Simulation summary

Compound  Symmetry  Theory  Permittivity at 633 nm (ε1)  Permittivity at 633 nm (ε2)
BaAu₂SnGe  #129  DFT (r2SCAN)  -3.9  14
YPt2GaAl  I-4m2  DFT (r2SCAN)  -12  10
Y₄Te₃S  #166  r2SCAN+rVV10  -3.1  3.5
Mg6RuTe2  P-62m  DFT (r2SCAN)  15  16
Ca2Cu4ZnGa3  P-4m2  DFT (r2SCAN)  -14  13
MgPdCu₂  #123  DFT (r2SCAN)  -14  13
TiPdBi  I4/mmm  DFT (r2SCAN)  0.18  15
YAgZnIn  #216  DFT (r2SCAN)  -11  30
ZnAlSb₂  #122  r2SCAN+rVV10  1.4  1.8
SrNi₂Si₂N  #139  DFT (r2SCAN)  -0.80  6.3
Ca₂LaRh  #63  DFT (r2SCAN)  -0.67  15
Mg3In2Sn  P4/mmm  DFT (r2SCAN)  -20  41
Mg₂Ni₄Si₃  #64  DFT (r2SCAN)  -4.5  16
HfZr₈  #139  DFT (r2SCAN)  -5.1  17
Pd₃BiSe  #74  DFT (r2SCAN)  -6.8  17
RuRhPt  #107  DFT (r2SCAN)  -32  37
Ca₈Pd₂Sb  #12  DFT (r2SCAN)  -5.5  8.6
V₃Mn₄Co  #123  DFT (r2SCAN)  8.9  19
Ca₂MgGa₄Al₃  #115  DFT (r2SCAN)  11  28
LaNiAl₄  #63  DFT (r2SCAN)  -1.6  25
V₂FeNi  #123  DFT (r2SCAN)  0.76  20
Pd₅Si  #12  DFT (r2SCAN)  -11  20
La₃Ru₂Ga₃  #12  DFT (r2SCAN)  -0.47  23
Ca₂NiCu₃Ge₄  #115  DFT (r2SCAN)  -10  9.2
Sr3Ca2Pd2  C2/m  DFT (r2SCAN)  -7.6  7.2
IrPtAl2  P4/mmm  DFT (r2SCAN)  -3.4  11
Ag4Cl5  P-1  r2SCAN+rVV10  2.4  0.86
Ho₆Mn₂₃  #225  DFT (r2SCAN)  -0.06  22
V₆W₅Ru  #71  DFT (r2SCAN)  -2.0  28
copper gallium selenide  #156  DFT (r2SCAN)  10  3.7
Y₂In₂Al  #127  DFT (r2SCAN)  0.43  22
Zn₆Ga₈Al  #162  DFT (r2SCAN)  -37  28